Compound & Case & Theory & Remark & Result \\
\hline
short-circuited Ag(001)/PbTiO3(001)/Ag(001) capacitor with a tetragonal P4mm film & 17 cation planes thick, ending in TiO2, fcc Ag strained to fit the film, abrupt single-domain model & r²SCAN+rVV10 & not checked against measurements; the electrode is strained by up to 5.0%; carriers spilled into the film in r2SCAN+rVV10, so barriers and fields reflect a pinned band edge, not the interface & zero-field out-of-plane polarisation of the structure at the centre of the film 61.8 μC/cm²; electric flux density at the center of the film 59.6 μC/cm² \\
shorted metal-ferroelectric-metal structure of Pca2_1 Hf0.5Zr0.5O2(111) with Ru(0001) as top and bottom electrodes & single-domain ordered-alloy slab with 6 cation planes, hexagonal close-packed ruthenium strained to match it, abrupt contacts, P = 0 for cubic fluorite, hydrogen excess of 1/2 per outermost cation at the top contact, P directed toward it & r²SCAN+rVV10 & not checked against measurements & out-of-plane polarization change ΔP_z from cubic fluorite to the film-center structure at zero field 34.3 μC/cm²; electric flux density at the center of the film 34.6 μC/cm²; mid-film strain along the film normal, referenced to bulk with identical in-plane lattice constants -0.1 %; bulk value of the average out-of-plane cation–anion polar shift 0.17 Å \\
short-circuited metal-ferroelectric-metal capacitor of P4mm BaTiO3(001) with RuO2-terminated SrRuO3(001) as the metal & single-domain BaO-terminated slab at -3% biaxial misfit strain, 17 cation layers thick, cubic perovskite SrRuO3 constrained to the slab's in-plane lattice, abrupt contacts & r²SCAN+rVV10 & not checked against measurements; carriers spilled into the film in r2SCAN+rVV10, so barriers and fields reflect a pinned band edge, not the interface & zero-field out-of-plane polarisation of the structure at the centre of the film 42.9 μC/cm² \\
short-circuited Pt(001)/KNbO3(001)/Pt(001) capacitor with a tetragonal P4mm film & 17 cation planes thick, ending in KO, fcc Pt strained to fit the film, abrupt single-domain model & r²SCAN+rVV10 & not checked against measurements & zero-field out-of-plane polarisation of the structure at the centre of the film 27.4 μC/cm²; electric flux density at the center of the film 26.2 μC/cm²; mid-film strain along the film normal, referenced to bulk with identical in-plane lattice constants -0.8 %; bulk value of the average out-of-plane cation–anion polar shift 0.14 Å \\
short-circuited metal-ferroelectric-metal capacitor of P4mm PbZr0.5Ti0.5O3(001) with SrO-terminated SrRuO3(001) as the metal & 17 cation planes thick, ending in (Zr,Ti)O2, ordered alloy, cubic perovskite SrRuO3 strained to fit the film, abrupt single-domain model & r²SCAN+rVV10 & not checked against measurements; a band edge is near the Fermi level in r2SCAN+rVV10, so carriers may spill into the film & zero-field out-of-plane polarisation of the structure at the centre of the film 67.4 μC/cm² \\
a shorted capacitor of polar (Pca21) Hf0.5Zr0.5O2 (001) between Mo(110) electrodes & 8 cation planes thick, ordered alloy, bcc Mo strained to fit the film, abrupt single-domain model, polarization counted from cubic fluorite, with 1/2 O added for each outermost cation at its top interface, polarized away from the top interface & r²SCAN+rVV10 & not checked against measurements & out-of-plane polarization change ΔP_z from cubic fluorite to the film-center structure at zero field 55.5 μC/cm²; electric flux density at the center of the film 55.5 μC/cm²; mid-film strain along the film normal, referenced to bulk with identical in-plane lattice constants -0.1 %; bulk value of the average out-of-plane cation–anion polar shift 0.29 Å \\
MFM capacitor at V = 0 (film: Pca21 HfO2 (001), both electrodes: TiN (111) with Ti termination) & 8 cation layers, rock-salt TiN strained to match the film, abrupt interfaces, single domain, polarization referenced to cubic fluorite & r²SCAN+rVV10 & not checked against measurements & out-of-plane polarization change ΔP_z from cubic fluorite to the film-center structure at zero field 55.3 μC/cm²; electric flux density at the center of the film 55.3 μC/cm²; mid-film strain along the film normal, referenced to bulk with identical in-plane lattice constants -0.1 %; bulk value of the average out-of-plane cation–anion polar shift 0.29 Å \\
a shorted capacitor of polar (Pca21) Hf0.5Zr0.5O2 (001) between W(110) electrodes & 8 cation planes thick, ordered alloy, bcc W strained to fit the film, abrupt single-domain model, polarization counted from cubic fluorite, with 1/2 O added for each outermost cation at its top interface, polarized away from the top interface & r²SCAN+rVV10 & not checked against measurements & out-of-plane polarization change ΔP_z from cubic fluorite to the film-center structure at zero field 58.1 μC/cm²; electric flux density at the center of the film 58.6 μC/cm²; mid-film strain along the film normal, referenced to bulk with identical in-plane lattice constants -0.2 %; bulk value of the average out-of-plane cation–anion polar shift 0.29 Å \\
a shorted capacitor of wurtzite Al0.67Sc0.33N (0001) between Pd(111) electrodes & 8 cation planes thick, ordered alloy with zigzag chains of the rarer cation, fcc Pd strained to fit the film, abrupt single-domain model & r²SCAN+rVV10 & not checked against measurements & polarisation perpendicular to the film for its central atomic structure at E = 0, relative to the h-BN-like layered phase 104.5 μC/cm²; electric flux density at the center of the film 103.8 μC/cm²; mid-film strain along the film normal, referenced to bulk with identical in-plane lattice constants -0.2 %; bulk value of the average out-of-plane cation–anion polar shift 0.50 Å \\
capacitor at V = 0 (film: wurtzite Al0.75Sc0.25N (0001), both electrodes: ZrN (111) with N termination) & thickness: 8 cation planes, alloy ordering: zigzag chains of the minority cation, electrodes: B1 ZrN strained to the film, domain state: single & r²SCAN+rVV10 & not checked against measurements; an electrode reconstructed; an interface reacted & polarisation perpendicular to the film for its central atomic structure at E = 0, relative to the h-BN-like layered phase 113.3 μC/cm²; electric flux density at the center of the film 111.8 μC/cm²; mid-film strain along the film normal, referenced to bulk with identical in-plane lattice constants -0.3 % \\
wurtzite AlN(0001) thin-film capacitor with its top and bottom Mo(110) electrodes shorted together & single-domain film of 8 cation layers, sharp interfaces, bcc Mo electrodes strained to the film lattice & r²SCAN+rVV10 & not checked against measurements & polarisation perpendicular to the film for its central atomic structure at E = 0, relative to the h-BN-like layered phase 137.0 μC/cm²; electric flux density at the center of the film 138.5 μC/cm²; mid-film strain along the film normal, referenced to bulk with identical in-plane lattice constants 0.2 %; bulk value of the average out-of-plane cation–anion polar shift 0.59 Å \\
wurtzite Al0.67Sc0.33N(0001) thin-film capacitor with its top and bottom Pt(111) electrodes shorted together & 16 cation layers thick, ordered alloy with minority cations in zigzag chains, fcc Pt strained to match the film, abrupt interfaces, single domain & r²SCAN+rVV10 & not checked against measurements & polarisation perpendicular to the film for its central atomic structure at E = 0, relative to the h-BN-like layered phase 107.3 μC/cm²; electric flux density at the center of the film 107.7 μC/cm²; mid-film strain along the film normal, referenced to bulk with identical in-plane lattice constants 0.1 %; bulk value of the average out-of-plane cation–anion polar shift 0.50 Å \\
a shorted capacitor of tetragonal (P4mm) KNbO3 (001) between TiN(001) electrodes & 17 cation planes thick, ending in KO, rock-salt TiN strained to fit the film, abrupt single-domain model, polarity named as it started & r²SCAN+rVV10 & not checked against measurements; the electrode is strained by up to 6.0%; the film lost most of its polarization as it relaxed; carriers spilled into the film in r2SCAN+rVV10, so barriers and fields reflect a pinned band edge, not the interface & zero-field out-of-plane polarisation of the structure at the centre of the film 8.6 μC/cm² \\
short-circuited metal-ferroelectric-metal capacitor of P4mm PbTiO3(001) with RuO2-terminated SrRuO3(001) as the metal & monodomain ferroelectric of 13 cation planes with PbO terminations, cubic-perovskite-type SrRuO3 epitaxially strained to it, atomically sharp interfaces & r²SCAN+rVV10 & not checked against measurements; a band edge is near the Fermi level in r2SCAN+rVV10, so carriers may spill into the film & zero-field out-of-plane polarisation of the structure at the centre of the film 58.7 μC/cm²; electric flux density at the center of the film 56.1 μC/cm² \\
wurtzite Al0.67Sc0.33N(0001) thin-film capacitor with its top and bottom Ir(111) electrodes shorted together & 8 cation layers thick, ordered alloy with minority cations in zigzag chains, fcc Ir strained to match the film, abrupt interfaces, single domain & r²SCAN+rVV10 & not checked against measurements & polarisation perpendicular to the film for its central atomic structure at E = 0, relative to the h-BN-like layered phase 108.8 μC/cm²; electric flux density at the center of the film 110.1 μC/cm²; mid-film strain along the film normal, referenced to bulk with identical in-plane lattice constants 0.2 %; bulk value of the average out-of-plane cation–anion polar shift 0.50 Å \\
a shorted capacitor of tetragonal (P4mm) BaTiO3 (001) between Pt(001) electrodes & 17 cation planes thick, ending in BaO, at -1% biaxial strain, fcc Pt strained to fit the film, abrupt single-domain model & r²SCAN+rVV10 & not checked against measurements & zero-field out-of-plane polarisation of the structure at the centre of the film 43.0 μC/cm²; electric flux density at the center of the film 43.7 μC/cm²; mid-film strain along the film normal, referenced to bulk with identical in-plane lattice constants 0.5 %; bulk value of the average out-of-plane cation–anion polar shift 0.17 Å \\
FE Hf0.5Zr0.5O2(111) (Pca2_1) between (111)-oriented copper plates with no voltage across them & single-domain ordered-alloy film of 6 cation layers, abrupt interfaces, fcc-Cu coherently strained to the film, cubic fluorite as the polarization reference & r²SCAN+rVV10 & not checked against measurements; the electrode is strained by up to 5.7% & out-of-plane polarization change ΔP_z from cubic fluorite to the film-center structure at zero field 30.3 μC/cm²; electric flux density at the center of the film 30.0 μC/cm²; mid-film strain along the film normal, referenced to bulk with identical in-plane lattice constants 0.0 % \\
MFM capacitor at V = 0 (film: Pca21 HfO2 (001), both electrodes: TaN (111) with N termination) & 8 cation layers, rock-salt TaN strained to match the film, abrupt interfaces, single domain, polarization referenced to cubic fluorite & r²SCAN+rVV10 & not checked against measurements; an electrode reconstructed & out-of-plane polarization change ΔP_z from cubic fluorite to the film-center structure at zero field 73.2 μC/cm²; electric flux density at the center of the film 77.1 μC/cm²; mid-film strain along the film normal, referenced to bulk with identical in-plane lattice constants -1.0 % \\
shorted MIM structure with iridium-terminated IrAl(001) plates and a (001)-oriented P4mm BaTiO3 insulator & film: 17 cation layers, termination: BaO, electrodes: IrAl (CsCl prototype) strained to the film, model: abrupt single-domain & r²SCAN+rVV10 & not checked against measurements; the electrode is strained by up to 6.2%; carriers spilled into the film in r2SCAN+rVV10, so barriers and fields reflect a pinned band edge, not the interface & zero-field out-of-plane polarisation of the structure at the centre of the film 41.6 μC/cm²; electric flux density at the center of the film 43.1 μC/cm² \\
wurtzite Al0.67Sc0.33N(0001) thin-film capacitor with its top and bottom Al(111) electrodes shorted together & 8 cation planes thick, ordered alloy with zigzag chains of the rarer cation, fcc Al strained to fit the film, abrupt single-domain model, with 1/3 N removed and 1/3 O added for each outermost cation at its top interface, polarized toward the top interface & r²SCAN+rVV10 & not checked against measurements; an electrode reconstructed & polarisation perpendicular to the film for its central atomic structure at E = 0, relative to the h-BN-like layered phase 103.9 μC/cm²; electric flux density at the center of the film 102.5 μC/cm²; mid-film strain along the film normal, referenced to bulk with identical in-plane lattice constants -0.2 % \\
MFM capacitor at V = 0 (film: Pca21 ZrO2 (111), both electrodes: WN (0001) with N termination) & single-domain slab with 6 cation planes, WN in the NiAs structure strained to fit it, atomically abrupt interfaces, polarization measured from the cubic fluorite structure & r²SCAN+rVV10 & not checked against measurements; an electrode reconstructed & out-of-plane polarization change ΔP_z from cubic fluorite to the film-center structure at zero field 16.9 μC/cm²; electric flux density at the center of the film 13.9 μC/cm²; mid-film strain along the film normal, referenced to bulk with identical in-plane lattice constants 0.3 % \\
short-circuited Al(001)/BaTiO3(001)/Al(001) capacitor with a tetragonal P4mm film & 16 cation planes thick, ending in TiO2 below and BaO above, fcc Al strained to fit the film, abrupt single-domain model, polarized away from the top interface & r²SCAN+rVV10 & not checked against measurements; an electrode reconstructed; carriers spilled into the film in r2SCAN+rVV10, so barriers and fields reflect a pinned band edge, not the interface & zero-field out-of-plane polarisation of the structure at the centre of the film 28.7 μC/cm²; electric flux density at the center of the film 29.1 μC/cm² \\